First-principles data

Ga<sub>3</sub>AsSe<sub>2</sub> [P3m1] by r2SCAN+D4 → m<sub>e</sub>* 0.13 mₑ